First-principles data

With r2SCAN, we obtain for an O atom (bonded to 2 In and 2 Zn; 3.58 Å from the defect) at interstitial H (charge -1; as a hydroxyl; nearest metals Ga at 2.5 Å, Zn at 2.7 Å, In at 2.8 Å, In at 3.1 Å and In at 3.1 Å) in reduced-density amorphous InGaZnO4 (ρ = 4.75 g cm⁻³) (remark: such values missed their lab check; a learned potential made the glass; metals trap two of the electrons, and in HSE06 such forms are almost never as stable as charge +1; includes a lasting rearrangement of the glass; the sign means little, as η is near 1) a ¹⁷O QCC (C_Q) of -1.97 MHz and an EFG tensor asymmetry of 0.98.